First-principles data

CCHCHCCHCC/Ru(10-15) by RPBE//rev-vdW-DF2 (remark: the same calculation in rev-vdW-DF2 missed its lab check) -> formation energy (against CH4(g) and H2(g)) 8.79 eV